Computed values

At the r2SCAN meta-GGA level, tetragonal ordered Hg0.2Zn0.8Te in I-4m2, #119 (+3.6% [100]/[001] shear strain) shows a strain-induced change in total energy of 3.566 meV per atom and a shear stress of 1.063 GPa.

At the OFR2 level, tetragonal HfRh2Ga in I4/mmm, #139 shows an average DOS within approximately ±0.4 eV of the Fermi level of 0.567 states/eV per atom.

According to DFT (PBEsol), tetragonal ordered GaP0.4As0.4Sb0.2 in I-4m2, #119 has a heat of formation of -0.27 eV/atom.

According to PBEsol+DMFT, monoclinic CoNiAl2 in Cm, #8 has a theoretical band gap of 0.00 eV.